Calculated properties

intermetallic Pt₂Cu₄Al₉ (space group #146) | LDA | density of states within about 0.4 eV of the Fermi level: 0.237 states/eV per atom
intermetallic Ti₂MoRh₉ (space group #123), neutral vacancy on the rhodium sublattice (V_Rh) (site 3 of 4), 48-atom simulation cell | optB88-vdW | density of states within about 0.4 eV of the Fermi level: 0.776 states/eV per atom